Calculated properties

Within PET-MAD-S 1.6 (machine-learned potential), Al5As4Ga3N4 in Cm, No. 8 is found to have a Voigt–Reuss–Hill shear modulus of 36.67 GPa, an aggregate Young's modulus Y (VRH) of 96.87 GPa, a Voigt-Reuss-Hill Poisson ratio ν_VRH of 0.321, a v_L (polycrystal) of 5.644 km/s, a speed of sound (shear waves, polycrystal) of 2.899 km/s and a Debye temperature (elastic) of 378.6 K.